low-cristobalite SiO$_2$(101) with 4.9 single silanol groups per square nanometre, reaction O-Fe(iPr-amd)* + H2S → O-Fe(SH)* + HiPr-amd (co-reactant's ligand exchange; following O-H* + Fe(iPr-amd)2 → O-Fe(iPr-amd)* + HiPr-amd; the grafted Fe is bonded to one O and one OH of the surface; iPr-amd = N,N'-diisopropylacetamidinato), A = 1.63 nm² per surface cell
functional: r2SCAN+rVV10
d(H–N) at the TS (bond formed): 1.69 Å
d(Fe–S) at the TS (bond formed): 2.54 Å
d(S–H) at the TS (bond cleaved): 1.43 Å
TS bond length of the shorter of the two Fe–N bonds that are cleaved: 2.06 Å
TS bond length of the longer of the two Fe–N bonds that are cleaved: 2.26 Å
minimum possible magnitude of the imaginary frequency at the saddle point: 148 cm-1